Calculated properties

NbRuRhAl (P4mm, No. 99) by r²SCAN -> energy of formation -0.7 eV/atom